crystal	system	method	remark	quadrupole coupling C_Q of ¹⁷O [MHz]
amorphous InGaZnO4 (cooled at 270 K/ps)	O atom (bonded to 1 Ga and 2 Zn; 2.58 Å from the defect) at interstitial H (charge -1; as H on metal; nearest metals Zn at 1.7 Å, In at 2.0 Å, Zn at 2.1 Å, Ga at 2.7 Å and Ga at 3.4 Å)	LAK on r²SCAN geometries	such values missed their lab check; a learned potential made the glass; usually not the lowest form at this charge	4.34